Compound & Symmetry & System & Functional & Calculated band gap [eV] & measured \\
\hline
Ca2Nb2O7 & C2/m & - & HSE06 & 5.77 & Ca2Nb2O7 (phase not stated): band gap = 4.3 eV (powder) \\
A15 Cr3Ge & - & +1% uniaxial strain parallel to [111] & M06-SX & 0.00 & unstrained Cr3Ge (A15, Pm-3n): band gap = 0 eV (a metal, no gap) \\
Mo1 N2 Y1 & R-3m & - & WC & 0.00 & - \\
Ni4In3Sn2Sb & P3m1 & -3.6% biaxial strain in the (0001) plane, other dimensions held & WC & 0.00 & - \\
Co2 Cr1 Ge1 & P4/mmm & +1.6% (110) biaxial strain & PBEsol+DMFT & 0.00 & - \\
Zr2IClBr4 & Cm & Cm order with 33% unlike pairs & HSE06+D3 & 1.09 & - \\
Ag1 Pt6 Zr1 & P4/mmm & - & SCAN & 0.00 & - \\
C2 Si1 Ti1 & R3m & - & HSE06 & 0.00 & - \\
Pt1 Ru2 W1 & Amm2 & -2% (001) biaxial strain & r2SCAN & 0.00 & - \\
Co7 Fe2 & P-31m & - & OFR2 & 0.00 & - \\
Ir2 Ti1 V1 Y1 & I-4m2 & - & HSE06 & 0.00 & - \\
Al6 Lu1 Y2 Zn6 & Fmmm & - & HSE06 & 0.00 & - \\